When gaseous SeH(OtBu)⁻ (doublet, anion of: (tert-butoxo)hydridoselenium) is calculated with ωB97X-D3(BJ), the Se–H distance (center to ligand) is 1.464 Å, the r(Se-O) is 2.456 Å and the H-Se-O bond angle is 81 °.
We ran DFT-PBEsol on perovskite SrTiO3 with 1 Ba for Sr in 4 formula units ((111) film at +2% biaxial strain, space group Pm, pseudocubic axes a ≤ b ≤ c) (remark: the same calculation in r2SCAN+rVV10 missed its lab check; for one orientation of the dopants; the cell is polar, so this may be a frozen ferroelectric's response; r2SCAN+rVV10 missed a lab check of how strain shifts anatase's soft mode; omits the quantum motion that keeps real SrTiO3 non-polar) and found that its soft-mode frequency ωs in the a direction is 116 cm⁻¹, its ω_soft (E ∥ b) is 84 cm⁻¹, its soft-mode frequency (E ∥ c) is 84 cm⁻¹, its soft-mode fraction of the ionic dielectric tensor component ε_ion,aa is 0.15, its proportion of the ionic dielectric response along b arising from the soft phonon is 0.21 and its fraction of the c-axis ionic permittivity due to the soft mode is 0.21.
We ran TASK on r2SCAN geometries on In2O3 (Ia-3) with Zr on 6.25% of the In sites (1.9×10²¹ cm⁻³) (periodic array of neutral dopants, site beside 6 O, at the undoped r2SCAN lattice, site symmetry 2, no spin-orbit coupling) (remark: not checked against measurements; another form is close in energy, and other methods may prefer it) and found that its EF − E_CBM of the pure host at equal electron concentration with a homogeneous compensating background charge is 1.611 eV.
When the reaction As(SiH3)(g) + e⁻ → As⁻(g) + SiH3(g) is calculated with CCSD(T)//ωB97X-D3(BJ) (remark: not checked against measurements), the thermodynamic threshold energy at 0 K is 1.59 eV.
When the Al(NH2)⁺ + NH2⁻ channel in the electron-impact ion-pair dissociation of gas-phase Al(NH2)2 is calculated with B2GP-PLYP-D3(BJ)//ωB97X-D3(BJ) (remark: not checked against measurements), the thermodynamic threshold energy at 0 K is 10.36 eV.
When an O atom (bonded to 3 In and 1 Zn; 2.88 Å from the defect) at an O vacancy (charge +2; the missing O was bonded to 2 In and 1 Ga; nearest metals In at 2.1 Å, In at 2.2 Å, Ga at 2.2 Å, In at 3.2 Å and In at 3.9 Å) in amorphous oxide with a metal composition of In:Ga:Zn = 4:1:1 is calculated with DFT-r2SCAN (remark: such values missed their lab check; a learned potential made the glass), the ¹⁷O quadrupolar coupling constant C_Q is 3.31 MHz and the quadrupolar asymmetry parameter ηQ is 0.74.
When wurtzite AlN alloyed with Lu at 4.17% of the cation sites (stress-free, one quasi-random Al46Lu2N48 cell) is calculated with DFT-r2SCAN, the static dielectric constant in the c-plane, strain-clamped is 8.00 and the εzz (static, z ∥ c) at constant strain is 9.50.
We ran optB88-vdW//rev-vdW-DF2 on N2H4 adsorbed on Mo(110) (remark: the same calculation in rev-vdW-DF2 missed its lab check on binding energies) and found that its harmonic-oscillator adsorption free energy at 10 Pa, 200 °C is -0.42 eV, its harmonic-oscillator adsorption free energy at 10 Pa, 300 °C is -0.17 eV and its harmonic-oscillator adsorption free energy at 10 Pa, 400 °C is 0.09 eV.
When a Zn atom (neighbours O at 1.92, 1.96 and 2.01 Å; H at 1.74 Å; nearest metal In at 3.09 Å; 1.74 Å from the defect) at an O vacancy holding one H (charge +1; as H on metal; the missing O was bonded to 3 In and 1 Zn; nearest metals Zn at 1.9 Å, In at 2.0 Å, In at 2.4 Å, In at 2.4 Å and Ga at 3.5 Å) in amorphous InGaZnO4 (a-InGaZnO4) is calculated with DFT-r2SCAN (remark: not checked against measurements; a learned potential made the glass; without the cell's charged background, about 0.2 eV higher per unit of positive charge; with the core hole its sign may differ), the ΔEB(Zn 1s, initial state) with respect to the pristine-film Zn average is 1.36 eV and the initial-state chemical shift of the Zn 1s XPS binding energy from the same atom's defect-free value is 0.90 eV.
We ran r2SCAN+rVV10 on perovskite SrTiO3 with 1 La_Sr and 1 Na_Sr substitutions in 8 formula units (lowest arrangement found, stress-free, space group C2) (remark: not checked against measurements) and found that its average bond length at the Sr sites is 2.723 Å, its shortest Sr bond length is 2.590 Å, its ECN of Sr is 11.3, its maximum deviation of strontium from its ideal crystallographic position is 0.04 Å, its average bond length at the Na sites is 2.741 Å and its shortest Na bond length is 2.551 Å.
We ran r2SCAN ΔSCF on r2SCAN+rVV10 geometries on a surface Ru atom (bonded to 6 Al and 4 Ru, and to 2 F of the adsorbate; 0.1 Å above the adsorbate-free surface's top heavy atom) beside reacted hexafluorobutadiene (split into 3 × F (on Al and Ru) and C4F3 (on Al and Ru)) on clean (110) surface of RuAl (coverage 1.00 per nm²) (remark: its lab check passed, but had no case like this; its calibration, in a metal, may not carry over; other products may be lower) and found that its Ru 3d5/2 binding energy (referenced to the Fermi level, calibrated to one measured line) is 278.75 eV.
When acetone adsorbed on amorphous Al2O3 with 7.2 OH per 100 Å² of surface (1.11 nm² cell) is calculated with transition-state theory on r2SCAN+rVV10 (remark: not checked against measurements; includes a surface proton's move; one patch of a glass that a learned potential made; the slab has a lower form), the activation energy of non-dissociative desorption at 250 °C (Arrhenius) is 1.06 eV, the log10 of the prefactor of molecular desorption in s⁻¹ at 250 °C is 18.0, the decadic logarithm of the molecular desorption rate constant in s⁻¹ at 150 °C is 5.4, the decadic logarithm of the molecular desorption rate constant in s⁻¹ at 250 °C is 7.8, the decadic logarithm of the molecular desorption rate constant in s⁻¹ at 350 °C is 9.4 and the decadic logarithm of the molecular desorption rate constant in s⁻¹ at 450 °C is 10.6.